InGaZnO4 (amorphous, quench rate = 3 K/ps), Zn atom (bonded to 4 O at 1.88 to 2.01 Å), defect-free quenched configuration #8
functional: r²SCAN with semicore states
remark: such values missed their lab check; a learned potential made the glass
electric quadrupole interaction constant C_Q(⁶⁷Zn): 21.9 MHz